Computed values

With PBEsol+DMFT, we obtain for Nb2MoCo (P4/mmm) a largest lasting moment of a d shell in the paramagnet of 0.651 μB, a largest instantaneous moment of a d shell of 1.736 μB and a mass enhancement of the quasiparticles of 1.674.
With PBEsol+DMFT, we obtain for FeCo5Al4 (P4/mmm) (at 5 GPa) a largest lasting moment of a d shell in the paramagnet of 2.476 μB and a largest instantaneous moment of a d shell of 2.712 μB.
With PBEsol+DMFT, we obtain for orthorhombic Pt3TcO6 (#65) a largest lasting moment of a d shell in the paramagnet of 0.018 μB, a largest instantaneous moment of a d shell of 1.128 μB and a mass enhancement of the quasiparticles of 1.015.
With PBEsol+DMFT, we obtain for tetragonal GaMn7 (#139) a largest lasting moment of a d shell in the paramagnet of 2.385 μB and a largest instantaneous moment of a d shell of 2.855 μB.
Calculations on rhombohedral PtRh3Sr2 (#166) (at 2.5 GPa) with PBEsol+DMFT yield a largest lasting moment of a d shell in the paramagnet of 0.127 μB, a largest instantaneous moment of a d shell of 1.158 μB and a mass enhancement of the quasiparticles of 1.240.
Calculations on tetragonal NbHfN (#129) with PBEsol+DMFT yield a largest lasting moment of a d shell in the paramagnet of 0.093 μB, a largest instantaneous moment of a d shell of 1.707 μB and a mass enhancement of the quasiparticles of 1.075.
Calculations on tetragonal FeCaSb2 (#129) (at 2 GPa) with PBEsol+DMFT yield a largest lasting moment of a d shell in the paramagnet of 0.871 μB, a largest instantaneous moment of a d shell of 1.946 μB and a mass enhancement of the quasiparticles of 1.753.
With PBEsol+DMFT, we obtain for RhCo6Pt (P4/mmm) a largest lasting moment of a d shell in the paramagnet of 0.856 μB, a largest instantaneous moment of a d shell of 1.665 μB and a mass enhancement of the quasiparticles of 2.231.
With PBEsol+DMFT, we obtain for tetragonal MgNi8 (#139) (on the lattice of Ni8Al) a largest lasting moment of a d shell in the paramagnet of 0.259 μB, a largest instantaneous moment of a d shell of 1.014 μB and a mass enhancement of the quasiparticles of 2.109.
Calculations on monoclinic Co2Au2TeO6 (#12) (on the lattice of Ag2Co2TeO6) with PBEsol+DMFT yield a largest lasting moment of a d shell in the paramagnet of 2.872 μB and a largest instantaneous moment of a d shell of 2.898 μB.
Calculations on rhombohedral Mn12Ge5 (#155) with PBEsol+DMFT yield a largest lasting moment of a d shell in the paramagnet of 1.947 μB and a largest instantaneous moment of a d shell of 2.646 μB.
Calculations on B2 TiAu (Pm-3m) (at 7.5 GPa) with PBEsol+DMFT yield a largest lasting moment of a d shell in the paramagnet of 0.549 μB, a largest instantaneous moment of a d shell of 1.734 μB and a mass enhancement of the quasiparticles of 1.466.